Computed values

crystal, space group, method, result
In3Ga, P4/mmm, r²SCAN, unscreened plasma energy of free electrons 10.22 eV; lowest plasmon 11.53 eV; plasmonic quality −ε1/ε2 at 633 nm 2.3; sunlight absorbed by an opaque piece 10 %; daylight through a 10 nm film 13 %; width of hyperbolic range 0.00 eV
ZrNiPtAl, "F-43m, cubic", r²SCAN, unscreened plasma energy of free electrons 4.57 eV; lowest plasmon 15.13 eV; sunlight absorbed by an opaque piece 47 %; daylight through a 10 nm film 28 %; mean interband ε2 from 800 to 2500 nm 29
NbNiRuZn, "F-43m, cubic", r²SCAN, unscreened plasma energy of free electrons 3.71 eV; lowest plasmon 15.64 eV; sunlight absorbed by an opaque piece 44 %; daylight through a 10 nm film 15 %; mean interband ε2 from 800 to 2500 nm 24
La3CuAu2In3, "P-62m, hexagonal", r²SCAN, unscreened plasma energy of free electrons 2.93 eV; least unscreened plasma energy over polarisations 2.19 eV; lowest plasmon 12.43 eV; plasmonic quality −ε1/ε2 at 633 nm 0.23; sunlight absorbed by an opaque piece 41 %; daylight through a 10 nm film 25 %
MgIn6Sn5, "Cmmm, orthorhombic", r²SCAN, unscreened plasma energy of free electrons 7.93 eV; least unscreened plasma energy over polarisations 7.64 eV; lowest plasmon 12.03 eV; plasmonic quality −ε1/ε2 at 633 nm 2.0; sunlight absorbed by an opaque piece 12 %; daylight through a 10 nm film 12 %
Ta6NbW5, "Immm, orthorhombic", r²SCAN, unscreened plasma energy of free electrons 7.11 eV; least unscreened plasma energy over polarisations 6.78 eV; lowest plasmon 23.77 eV; plasmonic quality −ε1/ε2 at 633 nm 0.19; sunlight absorbed by an opaque piece 35 %; daylight through a 10 nm film 28 %
La6GaSn, "P4/mmm, tetragonal", r²SCAN, unscreened plasma energy of free electrons 3.74 eV; lowest plasmon 9.98 eV; plasmonic quality −ε1/ε2 at 633 nm 0.38; sunlight absorbed by an opaque piece 35 %; daylight through a 10 nm film 21 %; width of hyperbolic range 0.00 eV
SrRhGa2, "Cmcm, orthorhombic", r²SCAN, unscreened plasma energy of free electrons 4.66 eV; least unscreened plasma energy over polarisations 3.12 eV; lowest plasmon 12.93 eV; plasmonic quality −ε1/ε2 at 633 nm 0.79; sunlight absorbed by an opaque piece 39 %; daylight through a 10 nm film 44 %